Calculated properties

Q: What does transition-state theory on HSE06-D3(BJ)//r²SCAN+rVV10 with a CCSD(T) cluster correction give for the reaction O-AlMe(OiPr)* + N2H4 → O-Al(OiPr)(NHNH2)* + CH4 (co-reactant's ligand exchange; following O-H* + AlMe2(OiPr) → O-AlMe(OiPr)* + CH4; the grafted Al is bonded to one O and one OH of the surface) on α-cristobalite SiO$_{2}$(101) with a single-silanol density of 4.9 nm⁻² (1.63 nm² cell) (remark: r2SCAN+rVV10 missed its lab check on barriers)?
A: The log10 of the rate of crossing the barrier in s⁻¹ (from the gas at 1 Torr, per free site, 100 °C) is -8.7, the log10 of the rate of crossing the barrier in s⁻¹ (from the gas at 1 Torr, per free site, 200 °C) is -6.6, the log10 of the rate of crossing the barrier in s⁻¹ (from the gas at 1 Torr, per free site, 300 °C) is -5.2, the log10 of the rate of crossing the barrier in s⁻¹ (from the gas at 1 Torr, per free site, 400 °C) is -4.2, the log10 of the rate constant of crossing the barrier in s⁻¹ (from the adsorbed state, 100 °C) is -8.6 and the log10 of the rate constant of crossing the barrier in s⁻¹ (from the adsorbed state, 200 °C) is -4.1.

Task: estimate the r²SCAN result for Si on Ga's site with added H near the interface of Al2O3 on GaN(0001) (0.9 Å into the GaN from interface 1, the Ga face, (0001), of GaN against Al2O3) (remark: one site in one model; the passivant doesn't stay bonded at the defect; the same calculation in HSE06 missed its lab check).
Answer: transition level above valence band of GaN (+2/0) 2.07 eV

Task: estimate the rev-vdW-DF2 result for H loss from adsorbed Co(CH$_{2}$CHCH$_{2}$)(CO)$_{3}$ to give Co(CH$_{2}$CHCH)(CO)$_{3}$* and H* on the Co/Si termination of CoSi(100) after preadsorption of 2.6 N(CH$_{3}$)$_{2}$/nm² (1.56 nm² cell) (remark: this method missed its lab check on clean surfaces' barriers).
Answer: energy of the transition state relative to the gas-phase reactant -1.22 eV and energy of the transition state less that on the clean surface, both relative to the gas 0.23 eV

Task: estimate the PBE0-D3(BJ)/SMD//B3LYP-D4 result for the reaction between HCl and In(OH)$_{2}$(NHInF$_{2}$(H$_{2}$O))(H$_{2}$O) in water yielding In(OH)$_{2}$(NH$_{2}$)(H$_{2}$O) and InF$_{2}$Cl(H$_{2}$O) (undissociated molecules at 1 mol/L in pure water, no explicit solvent) (remark: checked against only a few measurements).
Answer: Gibbs energy of reaction at 25 °C -66.9 kJ/mol